crystal & case & method & remark & areal density of contacts between zirconium in the film and platinum in the electrode [per nm²] & d$_{min}$(Zr_film–Pt_electrode) [Å] & mean interfacial bond length between film Zr and electrode Pt [Å] \\
\hline
a shorted capacitor of polar (Pca21) Hf0.5Zr0.5O2 (111) between Pt(111) electrodes & 10 cation planes thick, ordered alloy, fcc Pt strained to fit the film, abrupt single-domain model, polarization counted from cubic fluorite, at the interface that the polarization points toward & r2SCAN+rVV10 & not checked against measurements; an electrode reconstructed & 13.3 & 2.88 & 3.25 \\